DFT results

formula; symmetry; method; remark; energy relative to the composition-weighted average of Sn₄As₃S and Sn₄As₃Se in their Cmmm forms [meV per atom]
orthorhombic Sn₈As₆SeS; Immm, No. 71; DFT (LDA); doubtful: it includes the strain energy of another functional's geometry; 0.999